Compound, Symmetry, System, Functional, Remark, EA [eV]
BeHg3Te4, I-42m, "(100) surface, 15.7 Å film", LAK, "doubtful: the cells may differ in a second way, such as a distortion that only some of them made, so their differences needn't come from the stated change", 4.05